HSE06 predicts that the scandium thallium boride Sc6Tl2B (space group P-3m1, no. 164) has a calculated E_gap of 0.00 eV.
r2SCAN gives V5ReN4 (space group P-6m2) an E_form of -1.06 eV atom⁻¹.
G0W0 with the Bethe-Salpeter equation (from r2SCAN) gives ordered RbAcSe0.5S1.5 (space group P3m1, no. 156) (remark: estimated for the indirect exciton, with the direct one at 3.96 eV) a calculated optical band gap (G0W0-BSE) of 3.77 eV.
HSE06 predicts that Th3Ni3P4 (space group I-43d) has a calculated direct gap Eg^dir of 1.65 eV.
PBE gives the vanadium palladium boride VPd3B (space group Pm-3m, no. 221) a volumetric mass density of 8.75 g/cm3, an energy relative to competing phases of 404 meV/atom, a cohesive energy (E_coh) of 4.55 eV atom⁻¹ and a D(EF) of 0.95 per eV per atom.
r2SCAN+rVV10 predicts that TlLuS2 (space group R3m) has a magnetic moment per atom of 0.00 μB per atom.
r2SCAN predicts that the lithium iron arsenide LiFeAs (space group P4/nmm, no. 129) has an E_form of -0.49 eV atom⁻¹.
r2SCAN predicts that CsCl-type VFe has a magnetic moment per atom of 0.40 μB per atom. Measurements on VFe (Pm-3m) find a saturation moment per atom of 0.49 μB (CuZn type, 0 K, ordered state).
r2SCAN+rVV10 fit to orders predicts that intermetallic NaMnBi (space group P4/nmm, no. 129) (transition: Néel) has a Weiss temperature θ from a fit to spin-configuration energies of -1405 K, a magnon bandwidth from energy mapping of 111 meV and a spin-wave speed c from a spin model fitted to the energies of magnetic orderings of 25.1 km s⁻¹.
HSEsol gives AgBiSnSe3 (space group R3m) a calculated direct gap Eg^dir of 0.75 eV, a volumetric mass density of 6.98 g/cm3 and an energy relative to competing phases of 30 meV/atom.
r2SCAN+rVV10 gives Bi2SF4 (space group R-3m, no. 166) an atomic volume of 14.9 Å³/atom.
r2SCAN+U gives the barium cerium oxide Ba2Ce2O5 (space group Pbam, no. 55) a calculated E_gap of 0.51 eV.
HSE06 gives the calcium aluminum oxide CaAl2O4 (space group Fd-3m, no. 227) a calculated direct gap Eg^dir of 6.29 eV.
PBE gives the tungsten manganese boride WMnB (space group P-62m, no. 189) a magnetic moment per atom of 0.00 μB per atom.
r2SCAN gives Lu2Cu(SO4)2(TeO3)2 (space group P-1, no. 2) a magnetic moment per atom of 0.00 μB per atom.
r2SCAN predicts that intermetallic MnRuOs (space group Amm2, no. 38) has a calculated E_gap of 0.00 eV.